Formula & Symmetry & System & Method & Remark & Result \\
\hline
the first intermediate in the aqueous cleavage of the In-O bond of In(OH)2(H2O)-OGa(OH)2(H2O) (a cluster model of an oxide of In, Ga, Zn or Sn, such as IGZO or ITO) by H2O2 (keeping its O-O bond) & - & 3 further explicit waters, etchant at 1 mol/L, a path on which the metal first binds the new group; at this point: with the bond whole and a new group other than water on the metal & ωB97M-V/SMD//B3LYP-D4 & - & WBI of the In–O bond to the leaving group 0.34; IAO partial charge of the central In 1.57 e; IAO-derived partial atomic charge on the O being displaced -0.86 e \\
wurtzite AlN & P6₃mc & N vacancy defect (Vac(N)), total spin moment of 0 μB in the +3 charge state and 1 μB in the +2 charge state & r2SCAN & such values missed their lab check & E(q = +3, R_eq of q = +2) − E(q = +3, R_eq of q = +3) 1.01 eV; Huang–Rhys factor in charge state +3, starting from the geometry of charge state +2 25; effective phonon energy ħΩ in charge state +3, along the +3/+2 configuration coordinate 35 meV; E(q = +2, R_eq of q = +3) − E(q = +2, R_eq of q = +2) 1.19 eV; Huang–Rhys factor in charge state +2, starting from the geometry of charge state +3 27; effective phonon energy ħΩ in charge state +2, along the +3/+2 configuration coordinate 38 meV \\
In₂O₃ (amorphous) & - & O atom (bonded to 3 In; to 4 In without the defect; 2.90 Å from the defect) at interstitial H (charge -1; as a hydroxyl; nearest metals In at 2.4 Å, In at 2.5 Å, In at 2.6 Å, In at 2.8 Å and In at 3.1 Å) & LAK on r2SCAN geometries & such values missed their lab check; a learned potential made the glass; the structure isn't a minimum in HSE06; metals trap two of the electrons, and in HSE06 such forms are almost never as stable as charge +1; includes a lasting rearrangement of the glass & ¹⁷O QCC (C_Q) 4.48 MHz \\
gas-phase dissociative electron attachment e⁻ + SnHEt2 → SnEt2⁻ + H & - & - & r2SCAN-D4//ωB97X-D3(BJ) & not checked against measurements & thermochemical threshold at 0 K 1.11 eV \\
gaseous CF2CCl & - & - & ωB97M-V//ωB97X-D3(BJ) & not checked against measurements; a ground state's spin is unsure & adiabatic ionisation potential (AIP) 9.30 eV \\
bare Cu(111) slab & - & inhibitor layer of aniline (bound by aniline → C6H6N* + ½ H2), 0.7 molecules per nm² in a 1.48 nm² surface cell & r2SCAN+rVV10 & - & surface work function 4.31 eV \\
stack of amorphous SiO2 on β-Ga2O3(001) & - & interface ID: 1 & TASK & one small model of the interface; the same calculation in HSE06 missed its lab check & valence band offset (VBM of β-Ga2O3 less that of amorphous SiO2) 0.23 eV; conduction band offset (CBM of amorphous SiO2 less that of β-Ga2O3) 4.05 eV \\
W & Im3̄m & Ni replacing W at the peak of the γ-surface path for a 1/2[11̄1] displacement on (110) & PBEsol on r2SCAN geometries & not checked against measurements; the reference site may not be converged & E_seg at the site nearest the fault plane, negative for binding -0.913 eV \\
gas-phase dissociation Mo(CO)(CNMe) → Mo(CNMe) + CO & - & CNMe: methyl isocyanide & ωB97M-V//ωB97X-D3(BJ) & not checked against measurements; a ground state's spin is unsure & ΔE_diss(0 K) 1.36 eV \\
beta-NiAl & - & Al-site Cd (Cd(Al)) & RPBE & not checked against measurements & one third of the trace of the isotropic elastic dipole tensor, Tr(P)/3 (positive if the defect expands the lattice) 6.6 eV \\
rutile TiO2 with 2 Ga for Ti and 2 interstitial Li in 8 formula units & - & lowest arrangement found, stress-free, space group C2, the ideal rutile cell's axes a ≤ b & r2SCAN+rVV10 & this method missed its lab check; functionals give different forms of the rutile cell; undoped rutile TiO2 comes out much too soft & soft TO mode frequency for E ∥ a 152 1/cm; polar soft-mode frequency ω_SM along b 152 1/cm; soft-mode frequency ω_s in the c direction 125 1/cm; ratio of the soft-mode dielectric strength to the ionic permittivity along a 0.11; relative contribution of the soft mode to the lattice dielectric constant along b 0.14; soft-mode fraction of the ionic dielectric constant along c 0.20 \\
reaction Ru(C6H6)(chd)* → Ru(cyclo[CH2CHCHCHCHCH])(C6H6)* + H* on Ru(0001) precovered with 10.1 H per nm² & - & 1.59 nm² cell, chd: 1,3-cyclohexadiene & rev-vdW-DF2 & this method missed its lab check on clean surfaces' barriers; the search may have missed a lower arrangement of the layer; any barrier to entering the layer is left out & energy of the activated complex relative to the reactant in the gas phase -0.27 eV \\
monoclinic ZrO₂ & - & interstitial Ni atom (Niᵢ) & r2SCAN with HSE06 band edges & a lower state may be missing & ZPL (h⁺ capture at q = +1) 2.80 eV; reorganization energy for hole capture by the q = +1 defect 1.10 eV; mean energy of the phonons coupled to hole capture by a centre of charge +1 63 meV; lower limit of the Huang-Rhys parameter for hole capture at q = +1 17.6; classical nonradiative hole-trapping barrier (defect charge +1 before capture) 0.66 eV; 300 K emission peak width (FWHM) for capture of a VBM hole by the +1 charge state 0.68 eV \\
Rh(C₂H₅)F₂(a) → Rh(C₂H₅)F(a) + F(a) on RhAl(110)-Al/Rh & - & - & harmonic transition-state theory on rev-vdW-DF2 & this method missed its lab check on barriers & log10 k_f(200 °C) in s⁻¹ 8.4; log10 k_f(300 °C) in s⁻¹ 9.2; log10 k_f(400 °C) in s⁻¹ 9.8; log10 of the reverse rate constant in s⁻¹ at 300 °C, per site at unit coverages 7.1 \\
amorphous indium gallium zinc oxide with an atomic ratio of In:Ga:Zn = 1:3:2 & - & O atom (bonded to 1 In and 2 Ga; 3.34 Å from the defect) at interstitial H (charge -1; as a hydroxyl; nearest metals Zn at 2.4 Å, In at 2.7 Å, Ga at 2.7 Å, Zn at 2.7 Å and In at 2.8 Å) & r2SCAN & not checked against measurements; a learned potential made the glass; metals trap two of the electrons, and in HSE06 such forms are almost never as stable as charge +1; includes a lasting rearrangement of the glass; without the cell's charged background, about 0.2 eV higher per unit of positive charge; with the core hole its sign may differ & initial-state O 1s core-level shift (CLS) from the mean O binding energy in the defect-free film 0.44 eV; initial-state chemical shift of the O 1s XPS binding energy from the same atom's defect-free value -0.17 eV \\
gas-phase dissociation ZnEt(nBu) → ZnEt + nBu & - & - & B2GP-PLYP-D3(BJ)//ωB97X-D3(BJ) & not checked against measurements & ΔE_diss(0 K) 2.81 eV \\
aqueous conversion of [NbF5(H2O)2] (pentagonal bipyramidal, singlet) to [NbF5(H2O)] (octahedral, singlet) & - & balanced with H2O(l) & r2SCAN-D4/SMD//B3LYP-D4 with no outer waters & not checked against measurements & standard Gibbs energy change (ΔG°, 25 °C) -3.9 kJ mol⁻¹ \\
4H-SiC & P63mc & P on Si's site next to a vacancy of Si, 4H polytype, charge -2, spin 1/2, on the hexagonal site of Si and the quasi-cubic site of Si, about C1 symmetry, nucleus: Si with 4 C at 1.83 to 1.91 Å, 1.83 Å from the atom with the most spin, the lower in isotropic coupling's size of 2 such & PBEsol on HSE06 geometries & - & spin-up minus spin-down electron count in the atom's Voronoi cell 0.008 electrons \\
Si–Cl bond-breaking reaction of SiCl₂(OH)-Cl with HF in water & - & 3 extra explicit H2O, [etchant] = 1 M, associative pathway & DLPNO-CCSD(T)/CBS//B3LYP-D4 plus ωB97M-V/SMD solvation & this method missed its lab check & ΔG(separated reactants → reactant complex) at 25 °C 18.8 kJ mol⁻¹; free energy of TS1 with respect to the isolated reactants at 25 °C (Si–F formation with 2 H transfers) 54.6 kJ mol⁻¹; ΔG(INT) vs. separated reactants (adduct, 25 °C) 4.9 kJ mol⁻¹; Gibbs free energy of TS2 (Si–Cl bond cleavage) relative to the separated reactants at 25 °C 13.9 kJ mol⁻¹; ΔG(separated reactants → product complex) at 25 °C -23.2 kJ mol⁻¹ \\
Sn-substituted Pca2₁ ZrO₂, 3.12% of cation sites & - & unstressed, one Zr₃₁SnO₆₄ special quasi-random structure, single-domain, long axis labelled 1, positive 3 along the polarization relative to the fluorite parent phase & PBEsol & not checked against measurements & d33 -2.8 pm/V; d31 -3.3 pm/V; d32 -2.9 pm/V; d15 -3.7 pm/V; d24 8.9 pm/V; piezoelectric strain coefficient d33,f of a laterally clamped film, along c -4.73 pm/V \\
clean Ti-terminated TiN(111) surface with an adsorbed Al_4 cluster & - & most favorable lying-down configuration & PBEsol & the slab's magnetism may be an artefact & shortest intracluster Al–Al distance 2.69 Å; minimum distance to surface Ti atoms 2.65 Å; q_B(cluster) -1.67 e; Hirshfeld net spin population N↑ − N↓ of the cluster 0.0 μ_B; energy to detach the cluster from the support with its shape held frozen (positive if bound) 10.61 eV \\
amorphous indium gallium zinc oxide with an atomic ratio of In:Ga:Zn = 5:1:3 & - & O atom (bonded to 2 In and 2 Zn; 3.22 Å from the defect) at an O vacancy holding one H (charge -1; as H on metal; the missing O was bonded to 1 Ga and 2 Zn; nearest metals Zn at 2.0 Å, Zn at 2.0 Å, Ga at 2.1 Å, In at 2.6 Å and Ga at 3.3 Å) & LAK on r2SCAN geometries & such values missed their lab check; a learned potential made the glass; metals trap two of the electrons, and in HSE06 such forms are almost never as stable as charge +1; the sign means little, as η is near 1 & ¹⁷O QCC (C_Q) -1.87 MHz \\
the gas-phase dissociation Mo(C4H6)(CO) → Mo(C4H6) + CO & - & ligand: butadiene & r2SCAN-D4//ωB97X-D3(BJ) & not checked against measurements; a ground state's spin is unsure & ΔE_diss(0 K) 2.38 eV \\
wurtzite Al₀.₇₅Sc₀.₂₅N with Ca on 6.25% of the cation sites and compensating vacancies on 2.08% of the N sites & - & zero stress, one Al₃₃Sc₁₂Ca₃N₄₇ special quasirandom structure (SQS) & HSE06 on r2SCAN+rVV10 geometries & this method missed its lab check & calculated band-gap energy (counting any defect levels) 3.2 eV \\